Computed values

vdW-DF-cx predicts that trigonal TbAl2Ge2 (space group P-3m1, No. 164) has a formation enthalpy of -0.47 eV/atom.
r2SCAN+rVV10 gives the (20-1) face of monoclinic Tb5Te6 (space group C2/m, No. 12) a surface formation energy of 0.60 J/m².
Meep, on r2SCAN with the gap of HSE06 predicts that orthorhombic calcium titanate (space group Pnma, No. 62) has a WGP extinction ratio at 193 nm of 22.9 dB and a wire grid polarizer transmission (193 nm) of 27 %.
HSE06 gives tetragonal Tl2MnSnTe4 (space group I-42m, No. 121) a calculated band gap of 0.91 eV.
r2SCAN+U predicts that monoclinic Li4Zn(AsO4)2 (space group P21/c, No. 14) has a crystallographic density D_x of 3.52 g/cc and a ΔE vs. competing phases of 10 meV per atom.
DFT (r2SCAN) predicts that CaFeO2 (space group P-421m) (start: r²SCAN) has a band gap of the r2SCAN starting point for G0W0 of 1.08 eV.
G₀W₀@r2SCAN predicts that trigonal Sr3Ga3SbSi2O14 (space group P321, No. 150) has a G₀W₀ valence-band complexity factor of 2.3, a single-shot GW effective mass of holes in the lightest direction of 7.75 mₑ, a G0W0 hole effective mass along the heaviest direction of 10.21 mₑ, an assured G₀W₀ valence-band complexity factor of 1.8 and an assured hole DOS mass m_dh from single-shot GW of 9.07 mₑ.
HSE06+D3 gives AlGeTe (space group R-3m) (temperature: 300) a κ_ph at 300 K along the most thermally conductive direction, from the BTE at the HSE06 level of 25.04 W/m-K, a κ_L,avg (300 K, isotopically pure, BTE, HSE06) of 20.05 W/m-K, a 4-phonon scattering normalised by total scattering for heat-transporting modes at 300 K (phonon Boltzmann equation, HSE06 hybrid DFT) of 10.2 %, a phonon mean free path at 50% cumulative lattice thermal conductivity at 300 K (BTE, HSE06) of 84.2 nm, an aa component of the lattice thermal conductivity tensor at 300 K (phonon Boltzmann equation, DFT-HSE06) of 25.04 W/m-K and a lattice thermal conductivity κ_b at 300 K from HSE06 BTE calculations of 25.04 W/m-K.